Simulation summary

formula, system, method, remark, "ΔE_seg (reference: same defect in bulk CoSi2, negative = segregation favored) [eV]"
diffusion of the Co self-interstitial along the coincidence interface of Si-terminated CoSi2(111) with N-terminated WC-type TaN(0001), "matched at 7:12 surface cells, rotated by 10.9°, TaN strained by -2.2% and -2.2%", r2SCAN meta-GGA, this method missed its lab check; an idealized interface; not relaxed in its magnetic state; a lower structure may exist; the clean interface may be only metastable, -0.04